Ge5Si2C (P3m1), -1.5% axial strain in the [11-20] direction / GFN1-xTB (tight binding) / electronic DOS in a window of about ±0.2 eV centered on the Fermi energy 0.129 states/eV per atom / strain energy -3.465 meV per atom / uniaxial stress σ (positive in tension) 2.246 GPa
SnGeBi4S8, sheet / GGA-PBE / mean distance to the closest neighbouring atom 2.720 Å / geometric thickness (center to center of the outermost atoms) 10.46 Å / a 4.008 Å / unit cell dimension b 6.940 Å / average distance from the S site to the atoms in its nearest-neighbour shell 2.913 Å
Cd2SSe (P3m1), +1% uniaxial strain along [0001] / GGA-PBEsol (remark: without LO-TO splitting) / highest Γ-point phonon frequency 262 cm-1
Cr3Si (Pm-3n), at p = 16 GPa / GGA-PBE / electronic DOS in a window of about ±0.2 eV centered on the Fermi energy 0.659 states/eV per atom